* Ag₃In₂ (space group #164): GGA-PBEsol K0 81 GPa
* Cd₃ZnTe₂Se₂ (space group #6), ordered P1 structure with 58% unlike-atom pairs: Stillinger-Weber (force field) K0 52 GPa
* C2H6P10S2 (space group P-1): rVV10 K0 29 GPa
* Zr₂PdNi₃In₂ (space group #115): GGA-PBEsol K0 157 GPa
* SrMgCdSi2 (space group P42/mmc): r²SCAN K0 59 GPa
* Mn₃Ni (space group #223): PET-OMat-S (machine-learned potential) K0 122 GPa
* Mn₁₃CoIr₂ (space group #123): MACE-MPA-0 (machine-learned potential) K0 134 GPa
* Cd2WVN4 (space group P-6m2): PET-OMat-S (machine-learned potential) K0 195 GPa
* BaFeSO6 (space group P312): r²SCAN K0 127 GPa
* Na2LiWO3H3 (space group R3): PET-OMAD-S (machine-learned potential) K0 36 GPa
* Y2RePt3Si4 (space group P-4m2): HSE K0 177 GPa
* PbB₂SnO₆ (space group #148): r²SCAN K0 122 GPa
* CdPo (space group F-43m): GGA-PBEsol K0 36 GPa
* KZr₂PbO₆ (space group #15): MACE-MPA-0 (machine-learned potential) K0 36 GPa
* In₇P₂AsSb₄ (space group #160): PET-OMAD-S (machine-learned potential) K0 47 GPa
* Sc₂V₃Cu (space group #166): PET-OMat-S (machine-learned potential) K0 91 GPa
* MgZrPdIn (space group #216): PET-OMat-S (machine-learned potential) K0 92 GPa
* Li₂YScS₄ (space group #10), at the lattice parameters of Li₂YScSe₄: GGA-PBEsol K0 30 GPa
* Ba₃CaGe₂O₈ (space group #164): GGA-PBEsol K0 82 GPa
* Fe₇Ni (space group #47): PET-OMat-S (machine-learned potential) K0 141 GPa
* Mg₄Te₂I₃Br (space group #8): rVV10 K0 24 GPa
* Sr₂MgGa₃ (space group #8): MACE-MPA-0 (machine-learned potential) K0 35 GPa
* Fe₂NiPd (space group #123): r²SCAN K0 182 GPa
* H₂GaCl₅ (space group #1): SevenNet-l3i5+D3(BJ) (machine-learned potential) K0 6 GPa